DFT results

HSE06+D3 gives β-HgI2 a distance from I to its farthest first-shell neighbor of 2.629 angstrom.